First-principles data

[HSE06 on r2SCAN+rVV10 geometries] antipolar orthorhombic Pbca HfO2 with 4.69% uncompensated O vacancies on the O sites, stress-free, Hf32O61 cell (remark: not checked against measurements): ΔE vs. Pca2_1 = -13.9 meV per formula unit
[r2SCAN+rVV10] antipolar orthorhombic (Pbca) Hf0.5Zr0.5O2 with Ga on 6.25% of the cation sites and F on 3.12% of the anion sites, stress-free, one quasi-random Hf15Zr15Ga2O62F2 cell (remark: not checked against measurements): ΔE vs. Pca2_1 = -3.0 meV per formula unit
[DFT-r2SCAN] monoclinic (P21/c) ZrO2 with Ce on 3.12% of the cation sites, stress-free, one quasi-random Zr31CeO64 cell (remark: not checked against measurements): ΔE vs. Pca2_1 = -43.8 meV per formula unit
[DFT-PBEsol] non-polar orthorhombic (Pbcn) HfO2 with Al on 12.5% of the cation sites, Ti on 6.25% of the cation sites and compensating vacancies on 3.12% of the O sites, stress-free, one quasi-random Hf26Al4Ti2O62 cell (remark: not checked against measurements; the polar phase is strongly distorted): ΔE vs. Pca2_1 = 12.5 meV per formula unit
[DFT (LDA)] monoclinic (P21/c) HfO2 with Lu on 3.12% of the cation sites and Nb on 3.12% of the cation sites, stress-free, one quasi-random Hf30LuNbO64 cell (remark: not checked against measurements): ΔE vs. Pca2_1 = -47.9 meV per formula unit
[DFT-r2SCAN] monoclinic (P21/c) ZrO2 with Y on 12.5% of the cation sites, Ce on 6.25% of the cation sites and compensating vacancies on 3.12% of the O sites, stress-free, one quasi-random Zr26Y4Ce2O62 cell (remark: not checked against measurements; the polar phase is strongly distorted): ΔE vs. Pca2_1 = -9.1 meV per formula unit
[DFT-r2SCAN] Pbca Hf0.5Zr0.5O2 doped with 6.25% Sc on the cation sublattice, with 1.56% charge-compensating plus 3.12% uncompensated vacancies on the O sublattice, stress-free, one quasi-random Hf15Zr15Sc2O61 cell (remark: not checked against measurements): ΔE vs. Pca2_1 = -9.6 meV per formula unit
[DFT-r2SCAN] antipolar orthorhombic (Pbca) ZrO2 with Si on 3.12% of the cation sites, stress-free, one quasi-random Zr31SiO64 cell (remark: not checked against measurements): ΔE vs. Pca2_1 = 5.0 meV per formula unit
[DFT (LDA)] P21/c HfO2 with 12.5% of the cations replaced by Al, charge-balanced by O vacancies at 3.12% site concentration, stress-free, one quasi-random Hf28Al4O62 cell (remark: not checked against measurements; a more distorted form of the stress-free polar phase is lower): ΔE vs. Pca2_1 = -59.8 meV per formula unit
[HSE06 on r2SCAN+rVV10 geometries] orthorhombic Hf0.5Zr0.5O2 (Pbcn, nonpolar) doped with 12.5 cation% La and 6.25 anion% F, stress-free, one quasi-random Hf14Zr14La4O60F4 cell (remark: not checked against measurements): ΔE vs. Pca2_1 = 17.7 meV per formula unit
[DFT (LDA)] antipolar orthorhombic (Pbca) ZrO2 with Lu on 18.8% of the cation sites and compensating vacancies on 4.69% of the O sites, stress-free, one quasi-random Zr26Lu6O61 cell (remark: not checked against measurements; the polar phase is strongly distorted; a more distorted form of the stress-free antipolar phase is lower): ΔE vs. Pca2_1 = -0.9 meV per formula unit
[DFT (LDA)] antipolar Pbca phase of HfO2 with 12.5% cation-site Y and 6.25% anion-site F substitution, stress-free, one quasi-random Hf28Y4O60F4 cell (remark: not checked against measurements): ΔE vs. Pca2_1 = -13.6 meV per formula unit
[DFT (LDA)] P42/nmc-phase Hf0.5Zr0.5O2 with 6.25% Gd and 6.25% Ga cation substitution, compensated by vacancies on 3.12% of the O sites, stress-free, one quasi-random Hf14Zr14Gd2Ga2O62 cell (remark: the same calculation in r2SCAN+rVV10 missed its lab check): ΔE vs. Pca2_1 = -35.5 meV per formula unit
[HSE06 on r2SCAN+rVV10 geometries] antipolar orthorhombic (Pbca) HfO2 with Al on 12.5% of the cation sites and Ta on 12.5% of the cation sites, stress-free, one quasi-random Hf24Al4Ta4O64 cell (remark: not checked against measurements): ΔE vs. Pca2_1 = 34.8 meV per formula unit
[DFT-PBEsol] antipolar orthorhombic (Pbca) Hf0.5Zr0.5O2 with N on 3.12% of the anion sites and compensating vacancies on 1.56% of the O sites, stress-free, one quasi-random Hf16Zr16O61N2 cell (remark: not checked against measurements): ΔE vs. Pca2_1 = -10.5 meV per formula unit
[r2SCAN+rVV10] monoclinic Hf0.5Zr0.5O2, space group P21/c, with Sc on 12.5% and Nb on 12.5% of cation sites, stress-free, one quasi-random Hf12Zr12Sc4Nb4O64 cell (remark: not checked against measurements): ΔE vs. Pca2_1 = -39.2 meV per formula unit
[HSE06 on r2SCAN+rVV10 geometries] tetragonal (P42/nmc) Hf0.5Zr0.5O2 with Al on 3.12% of the cation sites, Ga on 3.12% of the cation sites and compensating vacancies on 1.56% of the O sites, stress-free, one quasi-random Hf15Zr15AlGaO63 cell (remark: the same calculation in r2SCAN+rVV10 missed its lab check): ΔE vs. Pca2_1 = 12.8 meV per formula unit
[DFT-PBEsol] non-polar orthorhombic (Pbcn) HfO2 with Al on 12.5% of the cation sites and compensating vacancies on 3.12% of the O sites, with the dopants filling adjacent cation planes in turn, normal to the polar phase's a axis, stress-free, Hf28Al4O62 cell (remark: not checked against measurements): ΔE vs. Pca2_1 = 24.8 meV per formula unit
[HSE06 on r2SCAN+rVV10 geometries] tetragonal (P42/nmc) HfO2 with C on 3.12% of the cation sites, stress-free, one quasi-random Hf31CO64 cell (remark: the same calculation in r2SCAN+rVV10 missed its lab check; the tetragonal cell is distorted, and is tetragonal only on average): ΔE vs. Pca2_1 = 47.7 meV per formula unit
[DFT-r2SCAN] non-polar orthorhombic (Pbcn) HfO2 with V on 12.5% of the cation sites and N on 6.25% of the anion sites, stress-free, one quasi-random Hf28V4O60N4 cell (remark: not checked against measurements): ΔE vs. Pca2_1 = -8.8 meV per formula unit
[HSE06 on r2SCAN+rVV10 geometries] tetragonal (P42/nmc) ZrO2 with Sb on 6.25% of the cation sites and compensating vacancies on 1.56% of the O sites, stress-free, one quasi-random Zr30Sb2O63 cell (remark: the same calculation in r2SCAN+rVV10 missed its lab check): ΔE vs. Pca2_1 = 4.9 meV per formula unit
[DFT-r2SCAN] Hf0.5Zr0.5O2 + 6.25 at.% Sc + 6.25 at.% Ta (cation basis), orthorhombic Pbca, antipolar, stress-free, one quasi-random Hf14Zr14Sc2Ta2O64 cell (remark: not checked against measurements): ΔE vs. Pca2_1 = -11.6 meV per formula unit
[HSE06 on r2SCAN+rVV10 geometries] tetragonal (P42/nmc) HfO2 with Lu on 18.8% of the cation sites and compensating vacancies on 4.69% of the O sites, stress-free, one quasi-random Hf26Lu6O61 cell (remark: the same calculation in r2SCAN+rVV10 missed its lab check; the polar phase is strongly distorted; a more distorted form of the stress-free polar phase is lower; the tetragonal cell is distorted, and is tetragonal only on average; nearer to cubic than to tetragonal): ΔE vs. Pca2_1 = -33.9 meV per formula unit
[r2SCAN+rVV10] yttrium-doped monoclinic ZrO2 (P21/c) with a dopant cation fraction of 6.25%, compensating oxygen vacancies at a site fraction of 1.56% and the dopants filling neighboring cation planes one by one along the polar phase's c direction, stress-free, Zr30Y2O63 cell (remark: not checked against measurements): ΔE vs. Pca2_1 = -25.5 meV per formula unit
[HSE06 on r2SCAN+rVV10 geometries] monoclinic (P21/c) Hf0.5Zr0.5O2 with Gd on 12.5% of the cation sites, Ge on 6.25% of the cation sites and compensating vacancies on 3.12% of the O sites, stress-free, one quasi-random Hf13Zr13Gd4Ge2O62 cell (remark: not checked against measurements): ΔE vs. Pca2_1 = -31.3 meV per formula unit
[DFT (LDA)] ZrO2, tetragonal, S.G. P42/nmc, cation sites 12.5% Gd and 12.5% Ta, stress-free, one quasi-random Zr24Gd4Ta4O64 cell (remark: the same calculation in r2SCAN+rVV10 missed its lab check): ΔE vs. Pca2_1 = -26.4 meV per formula unit
[DFT-PBEsol] scandium- and tantalum-codoped ZrO2, space group Pbcn (No. 60), cation-site fractions 12.5% Sc and 12.5% Ta, stress-free, one quasi-random Zr24Sc4Ta4O64 cell (remark: not checked against measurements): ΔE vs. Pca2_1 = 67.8 meV per formula unit
[HSE06 on r2SCAN+rVV10 geometries] t-ZrO2:Cd (P42/nmc) with 9.38% Cd on the cation sublattice and 4.69% charge-compensating V_O on the O sublattice, stress-free, one quasi-random Zr29Cd3O61 cell (remark: the same calculation in r2SCAN+rVV10 missed its lab check; the polar phase is strongly distorted; the tetragonal cell is distorted, and is tetragonal only on average): ΔE vs. Pca2_1 = -53.5 meV per formula unit
[DFT-PBEsol] lanthanum and scandium co-doped monoclinic Hf0.5Zr0.5O2 (P21/c) on 6.25% and 6.25% of cation sites respectively, with 3.12% of O sites vacant for charge compensation, stress-free, one quasi-random Hf14Zr14La2Sc2O62 cell (remark: not checked against measurements; the polar phase is strongly distorted): ΔE vs. Pca2_1 = -28.4 meV per formula unit
[r2SCAN+rVV10] orthorhombic HfO2 (Pbcn, nonpolar) doped with 12.5 cation% Al and 6.25 anion% F, stress-free, one quasi-random Hf28Al4O60F4 cell (remark: not checked against measurements; a more distorted form of the stress-free polar phase is lower): ΔE vs. Pca2_1 = -8.3 meV per formula unit
[DFT-r2SCAN] antipolar Pbca phase of HfO2 with 25% of the cations replaced by Zr, layer by layer, in adjacent cation planes normal to the b axis of the ferroelectric phase, stress-free, Hf24Zr8O64 cell (remark: not checked against measurements): ΔE vs. Pca2_1 = -14.5 meV per formula unit
[DFT-r2SCAN] tetragonal (P42/nmc) ZrO2 with Er on 18.8% of the cation sites and compensating vacancies on 4.69% of the O sites, stress-free, one quasi-random Zr26Er6O61 cell (remark: the same calculation in r2SCAN+rVV10 missed its lab check; the polar phase is strongly distorted; a more distorted form of the stress-free polar phase is lower; the tetragonal cell has distorted in this method; nearer to cubic than to tetragonal): ΔE vs. Pca2_1 = -64.7 meV per formula unit